{"compound": "hafnium adatom on molybdenum (110)", "method": "RPBE", "remark": "the same calculation in r2SCAN+rVV10 missed its lab check on metal adatoms", "adatom binding energy relative to the free atom (negative = bound) [eV]": -5.541}
{"compound": "the gas-phase dissociation W(O)Me2 → W(O)Me + CH3", "method": "PBE0-D3(BJ)//ωB97X-D3(BJ)", "remark": "not checked against measurements; a ground state's spin is unsure", "bond dissociation energy at 0 K [eV]": 3.25}
{"compound": "the gas-phase ion-pair formation e⁻ + ZrH4 → ZrH3⁺ + H⁻ + e⁻", "method": "ωB97M-V//ωB97X-D3(BJ)", "remark": "not checked against measurements", "thermochemical threshold Eth(0 K) [eV]": 9.72}
{"compound": "amorphous phase of In-Ga-Zn-O with 1:4:1 cation stoichiometry", "system": "O atom (bonded to 1 In, 1 Ga and 2 Zn at 1.86 to 2.20 Å), non-defective cell, melt-quench realization 2", "method": "r2SCAN with semicore states", "remark": "such values missed their lab check; a learned potential made the glass", "¹⁷O quadrupole coupling constant (C_Q) [MHz]": -3.06}
{"compound": "AlN(10-10), with one NH2 on each top Al and one H on each top N", "system": "etch step *Al + *NH2 + HCl(g) → *Al-Cl + NH3(g) (HCl turning NH2 into NH3), 0.93 nm² cell", "method": "rev-vdW-DF2//r2SCAN+rVV10", "remark": "not checked against measurements", "ΔE_rxn with reactants and products at infinite separation [eV]": -0.85, "rxn energy (sep. reactants → sep. products, best site found) [eV]": -0.98}
{"compound": "nitrided SiO2 on the (0001) and (000-1) faces of 4H-SiC", "system": "added C atom (bonded to 4 C at 1.63 to 1.69 Å; 5.8 Å into the 4H-SiC from the interface at the Si face (0001) of 4H-SiC) at C on Si's site (charge 0; 5.8 Å into the 4H-SiC from the interface at the Si face (0001) of 4H-SiC) in a stack", "method": "HSE06 ΔSCF", "remark": "atoms' shifts narrowly missed their lab check; one small model of the interface", "C 1s core-level shift (CLS) referenced to the average binding energy inside the 4H-SiC with the defect absent [eV]": 3.36}
{"compound": "N on the O site of an amorphous Al2O3 film stacked between Pt(111) electrodes", "system": "1.1 Å from the outermost atomic plane of the electrode at interface 1, coordinated by 2 Al and 1 Pt, 9.9×10¹³ cm⁻²", "method": "hybrid DFT (HSE06)", "remark": "one site in one model; the defect moves or rebonds away from this site; includes a wider rearrangement of the stack; another form of the defect shifts it differently; run without spin; only its sign was checked against measurements", "electron injection barrier shift (positive = EWF increase) [eV]": -0.01}
{"compound": "HF_ads → F_ads + H_ads on Mo5Si3(110), Si-terminated", "method": "harmonic transition-state theory on RPBE//rev-vdW-DF2", "log₁₀ of the forward rate constant kf (s⁻¹) at 200 °C": 7.0, "log₁₀ of the forward rate constant kf (s⁻¹) at 300 °C": 7.8, "log₁₀ of the forward rate constant kf (s⁻¹) at 400 °C": 8.3, "300 °C reverse rate constant per site at unit coverages, log10(k/s⁻¹)": -2.3, "log10 of the reactive uptake coefficient per gas-surface collision at T = 300 °C": -5.6}
{"compound": "elementary step C2H4* → 2CH2* on the Ru(10-11) surface", "method": "rev-vdW-DF2", "C···C distance in the TS, breaking bond [Å]": 2.02, "abs(ν_imag) at the TS, rigid slab [cm-1]": 434, "net charge on the adsorbate at the saddle point (Bader partitioning) [e]": -0.55, "zero-point energy contribution to the forward activation barrier [eV]": -0.09}
{"compound": "V_O near the a-SiO2/a-InGaZnO4 interface", "system": "d = 1.3 Å from interface 1 into a-InGaZnO4, first shell 1 Ga / 2 In", "method": "DFT (r2SCAN)", "remark": "one site in one model; a metastable level in HSE06; the glass itself may hold the carrier; not converged with the cell's size; the same calculation in HSE06 missed its lab check", "(+1/0) charge transition level above the VBM of amorphous InGaZnO4 [eV]": 1.20}
{"compound": "amorphous phase of In-Ga-Zn-O with 3:1:2 cation stoichiometry", "system": "Zn atom (neighbours O at 2.00, 2.01 and 2.02 Å; H at 1.66 Å; nearest metal Ga at 3.06 Å; 1.66 Å from the defect) at an O vacancy holding one H (charge +1; as H on metal; the missing O was bonded to 3 In and 1 Zn; nearest metals Zn at 1.8 Å, In at 2.1 Å, In at 2.5 Å, In at 2.6 Å and Zn at 3.6 Å)", "method": "HSE06 ΔSCF on r2SCAN geometries", "remark": "not checked against measurements; a learned potential made the glass; without the cell's charged background, about 0.2 eV higher per unit of positive charge", "Zn 2p BE shift vs. mean Zn BE of the defect-free film [eV]": 0.15}
{"compound": "Y-on-Hf substitutional defect at a head-to-tail 90° domain wall parallel to (011) in polar o-phase (Pca21) HfO2", "system": "b↔c twin, twin operation (a,c,b), charge state -1, defect at (0, 0, 0) in the nonpolar parent cell, wall area 74 Å² per defect, O atoms remain in their cation tetrahedra during wall motion", "method": "HSE06 on r2SCAN+rVV10 geometries", "remark": "not checked against measurements; the periodic cell distorts the wall's potential step; uncorrected for its images' field, which can attract the wall", "barrier to the wall stepping through the defect in the more favourable direction [eV]": 0.019, "harder-direction activation barrier for a domain-wall step across the defect [eV]": 0.183, "Ea for domain-wall motion past the defect (overall, easy direction) [eV]": 0.219, "ΔE_barrier for the DW to pass the defect, overall, harder direction [eV]": 0.246}